formula; system; method; remark; C 1s core-electron binding energy shift (ΔCEBE) relative to C attached to H and 2 C in an isolated aniline molecule (adjacent heavy atoms at 1.39 and 1.40 Å), after adding the adsorbate-free slab's work function [eV]
pristine Co(0001); "C atom (in C6H6N; bonded to H and 2 C, and to 2 Co of the surface) of the adsorbed product of the step aniline → NHPh* + H* (aniline dissociates at a bond to H), at a coverage of 1.19/nm²"; RPBE ΔSCF on r2SCAN+rVV10 geometries; "not checked against measurements; the product may have lower forms"; -0.35